Calculated properties

Formula, Symmetry, Theory, Remark, Energy relative to the Pmm2 order with 25% unlike pairs [meV/atom]
Nb2SeS, Cm, GFN1-xTB (tight binding), doubtful: it includes the strain energy of another functional's geometry, 0.064